HSE06 run on CeMn2SnO6 (space group R3, rhombohedral) finished: calculated bandgap energy = 2.47 eV
HSE06 run on KPbPmBr6 (space group P-31c, trigonal) (remark: 4f levels left out) finished: calculated bandgap energy = 5.03 eV